First-principles data

Crystal; Case; Theory; Remark; Lower limit of log10 of the uptake rate on oxidized Co over that on SiO2 at 250 °C; Lower limit of log10 of the uptake rate on oxidized Co over that on SiO2 at 400 °C; Lower limit of log10 of the uptake rate on oxidized Co over that on SiO2 at 550 °C; Upper limit of lg(R_Co,ox/R_SiO2) at T = 250 °C; Upper limit of lg(R_Co,ox/R_SiO2) at T = 400 °C; Upper limit of lg(R_Co,ox/R_SiO2) at T = 550 °C
wurtzite CoO(0001) with 5.7 bridging OH per nm² (a model of cobalt's native oxide) versus amorphous SiO2 with 4.1 OH per nm²; "initial uptake of MoCl5 after the inhibitor butanethiol (100 Pa; a full layer wherever it stays), partial pressure of the precursor: 10 Pa"; transition-state theory on HSE06-D3(BJ)//r2SCAN+rVV10 (no better than guessing on published processes); "r2SCAN+rVV10 missed its lab check on sticking probabilities; first steps on ideal surfaces, not a film's selectivity; one patch of a glass that a learned potential made; the limits are for a further step that takes 1 s or no time; the slab has a lower form; this approach missed its lab check on selectivity; uptake on SiO2 may be too low; uptake on oxidised Co is rough"; -22.8; -17.7; -14.5; -18.9; -14.8; -12.1